Calculated properties

Formula; Case; Functional; Remark; Shift of the onset of the O K-edge absorption (relative to the same atom without the defect) [eV]; Shift of the centroid of the O K-edge absorption (relative to the same atom without the defect) [eV]
amorphous In-Ga-Zn-O (In:Ga:Zn = 3:1:1); "O atom (of a hydroxyl; neighbours Zn at 1.97 Å (which has 4 O), In at 2.20 Å (6 O); H at 0.988 Å; 0.99 Å from the defect) at interstitial H (charge +1; as a hydroxyl; nearest metals Zn at 2.4 Å, In at 2.6 Å, Ga at 2.7 Å, In at 3.1 Å and In at 3.1 Å)"; r2SCAN with half a core hole; "such values missed their lab check; a learned potential made the glass"; 1.08; 1.20
InGaZnO₄ in the amorphous state; "O atom (neighbours Ga at 1.89 Å (which has 4 O), Ga at 1.92 Å (4 O), In at 2.20 Å (5 O), Zn at 2.20 Å (5 O); 2.54 Å from the defect) at an O vacancy (charge +2; the missing O was bonded to 3 In and 1 Ga; nearest metals Ga at 2.2 Å, In at 2.2 Å, In at 2.3 Å, In at 2.6 Å and Ga at 3.4 Å)"; r2SCAN with a full core hole; "such values missed their lab check; a learned potential made the glass"; -0.03; -0.14
amorphous In-Ga-Zn-O (In:Ga:Zn = 10:1:1); "O atom (neighbours In at 2.09 Å (which has 5 O), In at 2.15 Å (5 O), In at 2.31 Å (5 O), In at 2.51 Å (5 O); 2.47 Å from the defect) at an O vacancy (charge +2; the missing O was bonded to 4 In; nearest metals In at 2.2 Å, In at 2.5 Å, In at 2.6 Å, In at 2.6 Å and In at 3.7 Å)"; r2SCAN with half a core hole; "such values missed their lab check; a learned potential made the glass"; -0.36; -0.34
amorphous In-Ga-Zn-O (In:Ga:Zn = 1:3:6); "O atom (neighbours Zn at 1.90 Å (which has 4 O), Zn at 1.91 Å (4 O), In at 2.00 Å (4 O); 3.73 Å from the defect) at an O vacancy (charge +2; the missing O was bonded to 1 Ga and 2 Zn; nearest metals Ga at 1.8 Å, Zn at 2.6 Å, Zn at 3.0 Å, Zn at 3.3 Å and Zn at 3.5 Å)"; r2SCAN with half a core hole; "such values missed their lab check; a learned potential made the glass; includes a lasting rearrangement of the glass"; -0.93; 0.27
Ga₂O₃ in the amorphous state; "O atom (of a hydroxyl; neighbours Ga at 1.84 Å (which has 4 O), Ga at 1.87 Å (5 O); H at 1.006 Å; 1.01 Å from the defect) at interstitial H (charge +1; as a hydroxyl; nearest metals Ga at 2.3 Å, Ga at 2.4 Å, Ga at 2.4 Å, Ga at 2.8 Å and Ga at 3.0 Å)"; r2SCAN with half a core hole; "such values missed their lab check; a learned potential made the glass"; 2.40; 1.80
amorphous In-Ga-Zn-O (In:Ga:Zn = 1:2:1); "O atom (neighbours Ga at 1.88 Å (which has 4 O), Zn at 2.03 Å (4 O), Zn at 2.05 Å (4 O); 3.58 Å from the defect) at an O vacancy (charge +2; the missing O was bonded to 1 In and 2 Ga; nearest metals In at 1.8 Å, Ga at 2.1 Å, Ga at 2.9 Å, Zn at 3.2 Å and Ga at 3.3 Å)"; r2SCAN with a full core hole; "such values missed their lab check; a learned potential made the glass"; 0.05; -0.61
amorphous In-Ga-Zn-O (In:Ga:Zn = 1:1:4); "O atom (neighbours Ga at 1.79 Å (which has 4 O), Zn at 1.93 Å (4 O), Zn at 1.94 Å (4 O); 3.59 Å from the defect) at an O vacancy (charge +2; the missing O was bonded to 1 In, 1 Ga and 2 Zn; nearest metals Ga at 2.0 Å, Zn at 2.1 Å, Zn at 2.6 Å, In at 2.7 Å and Zn at 3.2 Å)"; r2SCAN with half a core hole; "such values missed their lab check; a learned potential made the glass; includes a lasting rearrangement of the glass"; -0.99; 0.21
amorphous In-Ga-Zn-O (In:Ga:Zn = 1:1:2); "O atom (neighbours Zn at 1.94 Å (which has 4 O), In at 2.13 Å (5 O), In at 2.27 Å (4 O), In at 2.38 Å (5 O); 3.78 Å from the defect) at an O vacancy (charge 0; the missing O was bonded to 2 In and 1 Ga; nearest metals In at 2.0 Å, In at 2.4 Å, Ga at 2.6 Å, Zn at 3.1 Å and In at 3.8 Å)"; LAK with a full core hole on r2SCAN geometries; "such values missed their lab check; a learned potential made the glass"; 0.01; -0.03